{"formula": "clean (110) surface of molybdenum", "case": "C atom (bonded to H and 2 C, and to 2 Mo of the surface; one of 2 alike) of intact adsorbed (2,4-dimethylpentadienyl)(ethylcyclopentadienyl)ruthenium, coverage 0.89 × 10¹⁴ cm⁻²", "xc": "RPBE ΔSCF on r²SCAN+rVV10 geometries", "remark": "its lab check passed, but had no case like this; partly dissociated, with a bond stretched by over 18%", "C 1s binding energy (referenced to the Fermi level, calibrated to one measured line) [eV]": 284.27}
{"formula": "gaseous trimethyl(methylcyclopentadienyl)platinum (Pt(MeCp)Me3)", "case": "C atom (bonded to 3 C and Pt), free gas-phase molecule", "xc": "r²SCAN ΔSCF on r²SCAN+rVV10 geometries", "remark": "its lab check passed, but lacked some of these elements", "vacuum-referenced C 1s core-level binding energy calibrated against one experimental peak [eV]": 290.53, "carbon 1s core-electron binding energy shift (ΔCEBE) from C bonded to 4 H in gaseous CH4 [eV]": -0.31, "C 1s binding-energy shift excluding final-state relaxation, relative to C coordinated to 4 H in gaseous CH4 [eV]": 1.55, "C 1s BE shift due to final-state effects, referenced to C with 4 bonded H neighbors in CH4 vapor [eV]": -1.86}